DFT results

- α-quartz SiO2(10-10) with 7.6 vicinal silanol groups per nm², reaction O-H* + AlMe3 → O-AlMe2* + CH4 (first ligand exchange), 1.31 nm² cell: transition-state theory on r2SCAN+rVV10 (remark: this method missed its lab check on barriers) log10 k (s⁻¹) for barrier crossing from the adsorbed state, 100 °C 8.0, log10 k (s⁻¹) for barrier crossing from the adsorbed state, 200 °C 8.9, log10 k (s⁻¹) for barrier crossing from the adsorbed state, 300 °C 9.5, log10 k (s⁻¹) for barrier crossing from the adsorbed state, 400 °C 10.0
- beta-Si3N4, pair made of Hf at the Si position and C at the Si position, net spin 1 μB at charge +1 and 0 μB at charge 0, in a metastable form at charge 0: r2SCAN (remark: from an extrapolated curve; such values missed their lab check) Franck–Condon energy E_FC in final charge state +1, from the ground-state geometry of initial charge state 0 0.75 eV, Huang–Rhys S of the final charge state +1 after a vertical transition at the geometry of charge state 0 16